compound  system  functional  remark  result
HfSi by thermal ALD from HfCl4 (first pulse), SiHCl3 (second pulse) and H2 (third pulse) on the Si-terminated HfSi(210) surface (axes b < c < a)  doses: 10 Pa for 2 s then 100 Pa for 10 s then 100 Pa for 10 s, with 5 s purges  a mean-field microkinetic model on r²SCAN+rVV10//rev-vdW-DF2 (worse than guessing on published processes)  this model missed its lab check; some by-products' volatility is assumed; no growth of HfSi; that may be false, as this functional puts deposition too far uphill; not yet steady  net Hf growth per cycle (200 °C) 0.00 atoms/nm²; net Si growth per cycle (200 °C) 0.022 atoms/nm²
C diffusion along the coherent interface of Cu(111) with two sheets of h-BN  matched at 1:1 surface cells, rotated by 0°, BN strained by 0.7% and 0.7%  r²SCAN+rVV10  the same calculation in r2SCAN missed its lab check; an idealized interface  migration barrier of the interstitial C (along [-101]) 0.31 eV; migration barrier of the interstitial C (along [1-21]) 0.31 eV